PET-OMat-S+D3(BJ) (machine-learned potential) predicts that Hg4CdSe4Te (space group Imm2) has a VRH shear modulus G of 13.09 GPa, a modulus of elasticity (Hill average) of 35.85 GPa, a Poisson's ratio (Hill) of 0.369, a polycrystalline longitudinal sound velocity of 2.923 km/s, a v_t (polycrystal) of 1.330 km/s and a Debye temperature Θ_D from the average sound velocity of 142.9 K.
SCAN0 gives LuScRh2Te2 (space group P-4m2) a computed minimum direct energy gap of 1.294 eV.
DFT-PBEsol gives Ag4CuCl5 (space group R3m) (+2.4% biaxial strain in the (0001) plane, other dimensions held) (remark: doubtful: the gap is so narrow that the bands may be inverted) a directional harmonic mean hole mass ⟨1/m_h*⟩⁻¹ of 1.125 m₀.
hybrid DFT (HSE06) gives Ag2AlTlS4 (space group I-4) a computed minimum direct energy gap of 1.570 eV.
MACE-MPA-0 (machine-learned potential) gives Ag4Al5 (space group P-1) (remark: without LO-TO splitting) a highest phonon wavenumber at q = 0 (without LO–TO splitting) of 229 1/cm.
DFT-PBEsol predicts that Sc3Au2Ga4 (space group C2/m) has a V/N of 18 Å3/atom.
DFT-PBEsol predicts that rhombohedral BiFeO3 (+2.25% shear strain between [1-100] and [0001]) (remark: doubtful) has an electron band mass of 4.63 m₀.
SevenNet-0 (machine-learned potential) gives BeNa2F4 (space group I-42m) (remark: without LO-TO splitting) a highest phonon wavenumber at q = 0 (without LO–TO splitting) of 776 1/cm.
MACE-MPA-0 (machine-learned potential) gives Ag3In2 (space group C2/m) a V/N of 22 Å3/atom.
DFT (r2SCAN) predicts that Pr2Fe2O3Se2 (space group I4/mmm) has a net magnetic moment μ of 1.3 μB/atom.
PET-OMat-S (machine-learned potential) predicts that MgZn3Hg2Te6 (space group C2) has a bulk modulus of 37 GPa.
DFT (r2SCAN) gives a freestanding sheet of GeSeTe (-0.5% biaxial strain in its plane) a density of electronic states g(E) within roughly 0.2 eV on either side of the Fermi level of 0.442 states/eV per atom, a strain energy E_s of 0.668 meV/atom and an average in-plane stress (tensile positive) of -0.455 N/m.